Calculated properties

## α-cristobalite SiO2(101) with 4.9 single silanols per nm², C atom (in C13H17HfO4; bonded to H, 2 C and Hf; C-C 1.48 to 1.54 Å, C-Hf 2.29 Å) of the adsorbed product of the step O-Hf(MeCp)2(OMe)* + O3 → O-Hf(MeCp)(OMe)(MeCpO3)* (earlier: Hf(MeCp)2Me(OMe) binds at O-H and loses Me as CH4), coverage 0.61 per nm²
PBEsol ΔSCF on r2SCAN+rVV10 geometries results
remark: its lab check passed, but had no case like this; the product may have lower forms
C 1s core-electron binding energy (CEBE) from the adsorbate-free substrate's vacuum level on a scale anchored to one measured line: 289.33 eV